First-principles data

* LiSe2Si in P-1: DFT-r2SCAN adhesion work on the Ag(111) surface (r2SCAN meta-GGA) 0.27 J m-2, r²SCAN-calculated excess energy per unit area of the interface with Ag(111) 0.81 J m-2, wetting ratio with the silver (111) surface calculated using the r²SCAN meta-GGA 0.15
* ilmenite-type ZnTiO3 in R-3: DFT-r2SCAN adhesion work on the Ag(111) surface (r2SCAN meta-GGA) 0.69 J m-2, r²SCAN-calculated excess energy per unit area of the interface with Ag(111) 0.95 J m-2, wetting ratio with the silver (111) surface calculated using the r²SCAN meta-GGA 0.38
* Sc6SeO12 in R-3, partner: Ag(111), face: (0 0 1): DFT-r2SCAN adhesion work on the Ag(111) surface (r2SCAN meta-GGA) 0.86 J m-2